First-principles data

With r²SCAN ΔSCF, we obtain for a Ga atom (with a share of the trapped electrons; neighbours O at 1.85, 1.96 and 2.31 Å; nearest metal Zn at 2.47 Å; 2.63 Å from the defect) at an O vacancy holding one H (charge -1; as H on metal; the missing O was bonded to 2 Ga and 1 Zn; nearest metals Ga at 1.9 Å, Zn at 2.1 Å, Ga at 2.6 Å, Zn at 3.0 Å and Zn at 3.1 Å) in a-Ga-Zn-O (cation ratio Ga:Zn = 1:1) (remark: not checked against measurements; a learned potential made the glass; metals trap two of the electrons; without the cell's charged background, about 0.2 eV higher per unit of positive charge) a core-level Ga 2p binding-energy shift (relative to its element's mean in the defect-free film) of -0.20 eV.